First-principles data

DFT-r2SCAN predicts that a (010) slab of In₄LaNi (space group Cmcm, no. 63) (nonmagnetic calculation) has a work function Φ of 4.0 eV.
r2SCAN predicts that GaP, doped with 10^17.6 cm⁻³ Zn, grown at 1000 °C with anion share 0.4 and 10^−2 bar of hydrogen, annealed at 500 °C (remark: an upper limit) has a log10(compensating charge concentration [cm^-3]) of 12.
HSE (32% exact exchange) predicts that carbon in +1%-strained Al₂₂Ga₂₆N₄₈ has a ΔE_mix (unstrained binary reference) of 7 meV per cation.
DFT-r2SCAN predicts that C₅H₃O₄ (space group P2₁/c, no. 14) has a net spin moment of 0.0 μ_B/atom.
r2SCAN+D4 gives Al2SbAs (space group I-42d) a mass density of 4.05 g/cm3 and a formation energy with respect to competing phases of 20 meV/atom.
r2SCAN+rVV10 predicts that BaSc₂Se₄ (space group Pnma, no. 62) has a mass density of 5.03 g/cm3, a formation energy with respect to competing phases of -48 meV/atom and a crystal binding energy relative to isolated atoms of 5.21 eV/atom.
a learned potential, on slabs that it relaxed and DFT didn't predicts that LaRhSi (space group P2₁3, no. 198) has a Wulff-averaged surface energy from slabs optimized by a machine learning interatomic potential without DFT relaxation of 1.59 J/m², a surface area share of the dominant form in the equilibrium morphology (slabs relaxed by ML potential, not DFT) of 34 %, a Wulff shape flatness (MLIP-relaxed slabs, no DFT relaxation) of 1, an elongation of the equilibrium crystal shape from slabs relaxed with a machine-learned potential rather than DFT of 1 and a Wulff shape sphericity (MLIP-relaxed slabs, no DFT relaxation) of 0.98.
DFT-r2SCAN predicts that scheelite zirconium orthogermanate has a net spin moment of 0.0 μ_B/atom.
r2SCAN+rVV10, against HSE06's band edges predicts that Hᵢ in lead diiodide (space group Pnnm, no. 58) has a donor ionization energy of 1.14 eV, a H_i acceptor level above the VBM of 1.51 eV and a deepest defect transition level, from the nearer of the VBM and CBM of 1.14 eV.
In the lab, Sn (I41/amd) shows a mean surface energy of 0.685 J/m² (at the melting point). DFT-r2SCAN predicts that a (112) slab of beta-elemental tin has a surface energy of 0.5 J/m².
DFT-PBEsol predicts that wz-AlGaN₂ (thickness t = 10 µm, doping N = 1 × 10¹⁶ cm⁻³) has an energy relative to the phase-separated binaries of 7.9 meV/atom.
PBE gives the −2%-strained Pt/Ru(0001) surface at 3000 Pa and 300 °C a minimum site-exchange energy with the second layer of 0.44 eV, an activation energy for O + H of 0.64 eV, an OH + H activation energy (E_a) of 0.25 eV and a log10 of the time to clean the surface in seconds of -5.80.
DFT-r2SCAN gives LaPdSb (space group P63mc) a computed energy band gap of 0.0 eV.
DFT-r2SCAN gives DyAcSi (space group Pnma) (remark: 4f moments left out) a maximum local magnetic moment of 0.26 μB, a magnetization of 0.00 T, an absolute value of the spin polarization at E_F of 0.0 % and an energy change from FM to the most stable non-FM ordering of -89 meV per magnetic atom.
HSE06 with charge correction, and PBE+U band edges corrected to HSE06 gives C in Al27Ga3In6N36 a defect level above the VBM of 1.465 eV.
r2SCAN+rVV10 gives GaInS₄Zn (space group I4̄, no. 82) a mass density of 4.02 g/cm3, a formation energy with respect to competing phases of 14 meV/atom and a crystal binding energy relative to isolated atoms of 3.66 eV/atom.